indium gallium oxide (amorphous, 2 In per 1 Ga), O atom (bonded to 3 In; 3.80 Å from the defect) at an O vacancy holding two H (charge 0; as two H on metals; the missing O was bonded to 2 In and 1 Ga; nearest metals Ga at 1.9 Å, In at 2.0 Å, In at 2.1 Å, In at 3.4 Å and In at 3.8 Å); HSE06 on r2SCAN geometries (remark: such values missed their lab check; a learned potential made the glass; the structure isn't a minimum in HSE06; includes a lasting rearrangement of the glass); ¹⁷O quadrupolar coupling constant C_Q: 5.77 MHz
gallium zinc oxide (amorphous, 1 Ga per 2 Zn), O atom (bonded to 3 Ga; 2.34 Å from the defect) at an O vacancy holding two H (charge +2; as one H on metal and a hydroxyl; the missing O was bonded to 2 Ga and 1 Zn; nearest metals Ga at 1.9 Å, Ga at 1.9 Å, Ga at 2.9 Å, Zn at 3.0 Å and Zn at 3.3 Å); HSE06 on r2SCAN geometries (remark: such values missed their lab check; a learned potential made the glass); ¹⁷O quadrupolar coupling constant C_Q: 6.48 MHz
indium gallium oxide (amorphous, 1 In per 2 Ga), O atom (bonded to 3 Ga; 2.50 Å from the defect) at an O vacancy (charge +2; the missing O was bonded to 1 In and 2 Ga; nearest metals Ga at 1.7 Å, Ga at 2.0 Å, In at 2.5 Å, Ga at 3.0 Å and Ga at 3.0 Å); LAK on r2SCAN geometries (remark: such values missed their lab check; a learned potential made the glass); ¹⁷O quadrupolar coupling constant C_Q: 5.41 MHz
indium zinc oxide (amorphous, 1 In per 2 Zn), O atom (bonded to 1 In and 3 Zn at 1.99 to 2.23 Å), pristine, quenched model 6; r2SCAN with semicore states (remark: such values missed their lab check; a learned potential made the glass); ¹⁷O quadrupolar coupling constant C_Q: 4.30 MHz